Calculated properties

Formula & System & Functional & Remark & Quadrupole coupling C_Q of ⁶⁷Zn [MHz] \\
\hline
amorphous InGaZnO$_{4}$ quenched at 270 K/ps & Zn atom (bonded to 6 O; to 4 O without the defect; 3.46 Å from the defect) at an O vacancy (charge +2; the missing O was bonded to 1 In, 1 Ga and 2 Zn; nearest metals Ga at 2.2 Å, In at 2.4 Å, Zn at 2.7 Å, Zn at 2.9 Å and Ga at 3.3 Å) & LAK on r2SCAN geometries & such values missed their lab check; a learned potential made the glass & -19.5 \\